First-principles data

[RPBE on r2SCAN geometries] Pd2Si (space group P-62m, hexagonal), lanthanum diffusion via vacancies, occupying the Pd lattice site, associated with a missing Pd atom (remark: the same calculation in r2SCAN missed its lab check; the whole cell distorts, so it may depend on the cell's size): extrinsic diffusion activation energy (fixed vacancy concentration) = 0.73 eV
[r2SCAN+rVV10] cation-codoped polar orthorhombic ZrO2 containing Sc (3.12% of cation sites) and V (3.12% of cation sites), unstressed, one Zr30ScVO64 SQS, +P to −P along the lowest unconstrained path located, 32 f.u. switched (remark: not checked against measurements; its saddle is one of uniform reversal): ferroelectric switching barrier = 22.7 meV per formula unit